Calculated properties

Q: What does hybrid DFT (HSE06) give for Cs6K4Pd3Pt2C10 (Cm) (temperature: 300)?
A: The lattice thermal conductivity along c at 300 K by the Boltzmann equation in HSE06 is 4.29 W/(m K).

Q: What does hybrid DFT (HSE06) give for roquesite (copper indium sulfide) (temperature: 300)?
A: The lattice thermal conductivity along c at 300 K by the Boltzmann equation in HSE06 is 9.53 W/(m K).
In experiments on it, the thermal conductivity is 0.037 W/(cm K) (chalcopyrite).

Task: estimate the hybrid DFT (HSE06) result for Lu7BiMo4O24 (P2) (temperature: 300).
Answer: lattice thermal conductivity along c at 300 K by the Boltzmann equation in HSE06 1.41 W/(m K)

Task: estimate the hybrid DFT (HSE06) result for CoAl(BO3)2 (R-3) (temperature: 300).
Answer: lattice thermal conductivity along c at 300 K by the Boltzmann equation in HSE06 39.67 W/(m K)